Calculated properties

We ran PBEsol on hP12-tungsten diboride (space group P6_3/mmc) and found that its formation energy is -0.38 eV per atom. We ran PBE+D3(BJ) on cubic Li3Bi (space group Fm-3m) and found that its formation energy is -0.59 eV per atom. Experiment gives Li3Bi (Fm-3m) a formation enthalpy of -234 kJ/mol. We ran LDA on Pt3Li3ZnSn (space group Pmm2) and found that its formation energy is -0.49 eV per atom. We ran vdW-DF-C09 on SnCSi14 (space group P-42m) (remark: doubtful: it includes the strain energy of another functional's geometry) and found that its formation energy is 0.11 eV per atom. When ordered Sn0.5Si0.25Ge0.25O2 (space group Pmmm) is calculated with PBEsol, the formation energy is -1.93 eV per atom. We ran PBEsol on Sn2GeTe3 (space group P-3m1) and found that its formation energy is -0.21 eV per atom. When NaIO2Br2 (space group Cmcm) is calculated with SevenNet-0 (machine-learned potential) (remark: doubtful: it relaxed to a cell whose proportions differ from the given one's by over 8%), the formation energy is -0.73 eV per atom. When GeSi11 (space group P3m1) is calculated with SCAN (remark: doubtful: it includes the strain energy of another functional's geometry), the formation energy is 0.02 eV per atom. We ran PBEsol on Au2GaBSi2 (space group P-6m2) and found that its formation energy is 0.58 eV per atom. We ran PBE on Hf2Ni3Si4 (space group Cmce) and found that its formation energy is -0.75 eV per atom. We ran PET-OMat-S (machine-learned potential) on NaGaSe2 (space group I4/mcm) and found that its formation energy is -0.84 eV per atom. When manganese antimonide (space group P6_3/mmc) (started as Pnma) is calculated with r2SCAN (remark: doubtful: it includes the strain energy of another functional's geometry), the formation energy is -0.18 eV per atom. As measured, it has a formation enthalpy of -27.2 kJ/mol (hexagonal, 298 K). We ran SCAN on VPtSi (space group F-43m) (remark: doubtful: it includes the strain energy of another functional's geometry) and found that its formation energy is -0.72 eV per atom. We ran SevenNet-0 (machine-learned potential) on Zn2HgSeTe2 (space group P3m1) and found that its formation energy is -0.40 eV per atom. We ran PBE on Ba2Au3Sb3O8 (space group R32) and found that its formation energy is -1.02 eV per atom. We ran LDA on MgRuP2 (space group R3m) (remark: doubtful: it includes the strain energy of another functional's geometry) and found that its formation energy is -0.06 eV per atom. When NaHP2O6 (space group R32) is calculated with PBE+D3(BJ), the formation energy is -1.33 eV per atom. We ran PBE on Ga3P2As (space group Cm) (Cm order) and found that its formation energy is -0.39 eV per atom. When Cd3Sn5O8 (space group Imm2) is calculated with PBE+D3(BJ), the formation energy is -1.12 eV per atom. We ran r2SCAN on lanthanum lutetium oxide (space group P-3m1) (remark: doubtful: it includes the strain energy of another functional's geometry) and found that its formation energy is -3.79 eV per atom. When ordered LiGa0.5Al0.5Ge (space group Ima2) is calculated with PBE, the formation energy is -0.27 eV per atom. We ran PET-OMat-S (machine-learned potential) on ordered CuCl0.8Br0.2 (space group I4/mmm) and found that its formation energy is -0.32 eV per atom. We ran PBEsol on La2ScFeO6 (space group R-3) and found that its formation energy is -3.03 eV per atom. When PdCo3 (space group P-6m2) is calculated with PBE, the formation energy is 0.08 eV per atom.